## CuSb2PtO6 [R3]
MACE-MPA-0 (machine-learned potential) results
enthalpy of formation: -0.99 eV per atom

## Ti4IrAl5 [P4/mmm]
MS1 results
remark: doubtful: it includes the strain energy of another functional's geometry
enthalpy of formation: -0.54 eV per atom

## Co2NiAl3 [P4/mmm]
MACE-MPA-0 (machine-learned potential) results
enthalpy of formation: -0.62 eV per atom

## B3Al5As3Bi5 [R3m]
PET-MAD-S 1.6 (machine-learned potential) results
enthalpy of formation: 0.23 eV per atom

## Cd2Al3 [P-3m1]
DFT (PBEsol) results
enthalpy of formation: 0.28 eV per atom

## ScBN2 [R3m]
PET-OMAD-S (machine-learned potential) results
enthalpy of formation: -0.80 eV per atom

## Ni5Ge [C2/m]
vdW-DF2 results
remark: doubtful: it includes the strain energy of another functional's geometry
enthalpy of formation: 0.06 eV per atom

## U2Co2Ga [P4/mbm]
DFT (r2SCAN) results
remark: doubtful: it includes the strain energy of another functional's geometry
enthalpy of formation: -0.16 eV per atom

## Ni6CuCo [P4/mmm]
MACE-MPA-0 (machine-learned potential) results
enthalpy of formation: 0.01 eV per atom

## Hg2GeSiAs4 [P1]
BEEF-vdW results
remark: doubtful: it includes the strain energy of another functional's geometry
enthalpy of formation: 0.19 eV per atom

## Gd2CoAl4Ge2 [I4/mmm]
DFT (r2SCAN) results
remark: doubtful: it includes the strain energy of another functional's geometry
enthalpy of formation: -0.66 eV per atom

## Mg6Si2NF [Fm-3m]
LAK results
remark: doubtful: it includes the strain energy of another functional's geometry
enthalpy of formation: -0.68 eV per atom